First-principles data

Crystal; Space group; Functional; Result
La2OS2; Ibam; DFT-r2SCAN; "principal component of the electric field gradient at the lanthanum site -17.0 ×10²¹ V/m²; La-site field-gradient asymmetry parameter 0.95; La quadrupolar coupling constant CQ (absolute value) 84.8 MHz; highest nuclear quadrupole resonance frequency of lanthanum 16.4 MHz; principal component of the electric field gradient at the oxygen site 0.20 ×10²¹ V/m²; O-site field-gradient asymmetry parameter 0.03"
monoclinic BaPd2SnSb; P21/m, #11; DFT-r2SCAN; "principal component of the electric field gradient at the antimony site 7.01 ×10²¹ V/m²; Sb-site field-gradient asymmetry parameter 0.11; Sb quadrupolar coupling constant CQ (absolute value) 92.0 MHz; highest nuclear quadrupole resonance frequency of antimony 27.5 MHz"